Simulation summary

| Crystal | System | Functional | Remark | Kinematic minimum of the He ion energy for producing the threshold recoil [eV] | Kinematic minimum of the Ne ion energy for producing the threshold recoil [eV] | Kinematic minimum of the Ar ion energy for producing the threshold recoil [eV] | Kinematic minimum of the Kr ion energy for producing the threshold recoil [eV] | Kinematic minimum of the Xe ion energy for producing the threshold recoil [eV] | Minimum incident electron energy to transfer the threshold recoil energy [keV] |
|---|---|---|---|---|---|---|---|---|---|
| α-quartz SiO2(0001) with 9.7 geminal silanols per nm², then modified (added HCl: 4.2 per nm²) | recoil ejection of Cl from the surface, kick along the outward normal to the Cl atom, which has no covalent bonds to the surface and lies 1.03 Å below the highest atom, 1.44 nm² cell at 0 K | r2SCAN molecular dynamics | not checked against measurements; it's an ion on the surface but leaves neutral, so this includes moving an electron; may be off, as the trajectory didn't conserve energy well; from the kinematics of one elastic head-on hit from behind, so not a sputtering threshold | 5.60 | 2.21 | 2.05 | 2.45 | 3.05 | 32.0 |